DFT results

Q: What does RPBE//rev-vdW-DF2 give for O2(ads) → 2 O(ads) on Rh(111) with 9.9 preadsorbed O atoms per nm² (supercell area of 1.01 nm²) (remark: not checked against measurements; the layer rearranges into a higher form than its reference, and a lower one may exist; the search may have missed a lower arrangement of the layer)?
A: The ΔE of reaction with adsorbates at infinite separation is -0.87 eV.

Q: What does rev-vdW-DF2//r²SCAN+rVV10 give for the reaction HfCl4 → HfCl3* + Cl* at a full inhibitor layer of pyridine (bound by pyridine → C5H4N* + ½ H2; 4.5 per nm²) on TiN(100) (clean surface) (surface cell area 1.78 nm²) (remark: not checked against measurements; other bonds change too; the inhibitors move aside, over an unknown barrier)?
A: The ΔE, separated reactants → adsorbed products is 0.31 eV.

Task: estimate the rev-vdW-DF2 result for the reaction MoNCl2* → MoCl2* + N* on Mo/N-terminated β-Mo2N(001) (remark: this method puts whole depositions too far uphill).
Answer: ΔE of reaction with adsorbates at infinite separation -0.11 eV

Task: estimate the optB88-vdW//rev-vdW-DF2 result for the reaction Al(iPr-amd)Cl* → Al(iPr-amd)* + Cl* on Al/Ni-terminated NiAl(110) (iPr-amd: N,N'-diisopropylacetamidinate) (remark: this method puts whole depositions too far uphill).
Answer: ΔE of reaction with adsorbates at infinite separation 0.47 eV

Task: estimate the RPBE//rev-vdW-DF2 result for Ni(cyclo[CCHCHCHCH])(NO)* → Ni(NO)* + cyclo[CCHCHCHCH]* on Si-terminated NiSi2(111) (remark: this method puts whole depositions too far uphill).
Answer: ΔE of reaction with adsorbates at infinite separation 0.09 eV

Task: estimate the rev-vdW-DF2 on r²SCAN+rVV10 geometries result for the reaction B-C + H2 → B-H + H-C of one molecule with one B-C bond in amorphous SiBCN with 8% H (modelled as Si28B24N54C8H10) (at one 1.55 Å bond picked as typical, with the attacked B bonded to 2 N and 1 C, and the leaving C to 2 B and 2 Si at angles of 99°, 111° and 118° to the bond) (remark: the same calculation in r2SCAN+rVV10 missed its lab check on reaction energies; the glass is a bond-switching model; this glass's gap and easiest reactions may be those of defects).
Answer: energy change on reaction, starting from the free gas and the gas-free glass (negative when favoured) 1.11 eV

Task: estimate the rev-vdW-DF2 result for scission of surface-bound CH3NCH into surface-bound CH3N and CH on the Al/Sc termination of Al3Sc(111) (remark: not checked against measurements).
Answer: ΔE of reaction with adsorbates at infinite separation -0.60 eV

Task: estimate the r²SCAN+rVV10//rev-vdW-DF2 result for POF3* → PF2O* + F* on Ir(111) (remark: not checked against measurements).
Answer: ΔE of reaction with adsorbates at infinite separation -0.68 eV